First-principles data

Compound	Symmetry	Case	Functional	Remark	Result
amorphous Ga-Zn oxide (Ga:Zn = 2:1)	-	Ga atom (bonded to 4 O; 2.40 Å from the defect) at interstitial H (charge +1; as a hydroxyl; nearest metals Ga at 2.4 Å, Ga at 2.4 Å, Ga at 2.6 Å, Ga at 2.9 Å and Ga at 2.9 Å)	LAK on r2SCAN geometries	such values missed their lab check; a learned potential made the glass; includes a lasting rearrangement of the glass	quadrupole coupling C_Q of ⁷¹Ga -24.8 MHz
pre-reactive complex of the gas-phase protonolysis reaction NiCl2 + (CH3)3CNH2 -> Ni((CH3)3CNH)Cl + HCl	-	multiplicity = 3	ωB97M-V//ωB97X-D3(BJ)	not checked against measurements	enthalpy at 298 K relative to the separated reactants -141.7 kJ/mol
wurtzite AlN	P63mc	Ca on Al's site next to Li on Al's site, charge 0, spin 1/2, about C1 symmetry	HSE06	-	net spin on all the Al atoms 0.04 electrons; net spin on all the Ca atoms 0.01 electrons; net spin on all the Li atoms 0.05 electrons; net spin on all the N atoms 0.90 electrons
hydroxylated wurtzite-structure ZnO(10-10) slab with 3.0 on-top OH, 3.0 bridging OH and 3.0 H2O per nm²	-	reaction O-H* + SiH2(NEt2)2 → O-SiH2(NEt2)* + HNEt2 (first ligand exchange), surface supercell of 1.34 nm²	RPBE//r2SCAN+rVV10	not checked against measurements	adsorption energy before reaction (negative if bound) 0.63 eV; reaction energy (from the separated reactants to the separated products) 0.56 eV; reaction energy (from the separated reactants to the separated products, at the best site found) -0.22 eV
(101) face of alpha-cristobalite SiO2 carrying 4.9 hydroxyls per square nanometre as single silanols	-	C atom (in C4H13N2OSi; bonded to 3 H and N; one of 4 alike) of the adsorbed product of the step O-SiH(NMe2)2* + H2O2 → O-Si(NMe2)2(OH)* + H2O (earlier: SiH(NMe2)3 binds at O-H and loses NMe2 as HNMe2), adsorbed at an areal density of 0.61/nm²	PBEsol ΔSCF on r2SCAN+rVV10 geometries	not checked against measurements; the product may have lower forms	core-level C 1s binding-energy shift (relative to C bonded to 3 H and N in gaseous SiH(NMe2)3) 0.19 eV
Si(SiH3)F2-H + H2O2 + HCl reaction in water oxidizing the Si-H bond (silicon cluster model)	-	stepwise oxidation mechanism, with 3 additional explicit waters, etchant as a preformed complex at 1 M	r2SCAN-D4/SMD//B3LYP-D4	this method missed its lab check; in ωB97M-V/SMD it lies below a neighboring minimum, so is no barrier from that side	Gibbs energy of the first transition state relative to the separated reactants (Si-O forms and H transfer, 25 °C) 36.2 kJ/mol
tetragonal SrTiO3	-	Co replacing Ti, charge +1, spin 1, about C1 symmetry, nucleus: Ti with 6 O at 1.84 to 2.11 Å, 3.96 Å from the atom with the most spin	DD-PBE0 on HSE06 geometries	a lower, rearranged state exists; some of the distortion may be the host's own	net spin on the atom (in its Voronoi cell) -0.001 electrons
TiH(CH3)Cl2 + SiH4 → TiH2(CH3)Cl + SiH3Cl ligand-exchange transition state in the gas phase	-	reaction path with spin multiplicity 1	ωB97X-D3(BJ)	-	Ti-Cl distance (breaking bond) 2.48 Å; Ti-Cl Mayer bond order (breaking bond) 0.45; Si-H distance (breaking bond) 2.00 Å; Si-H Mayer bond order (breaking bond) 0.23; Ti-H distance (forming bond) 1.71 Å; Ti-H Mayer bond order (forming bond) 0.70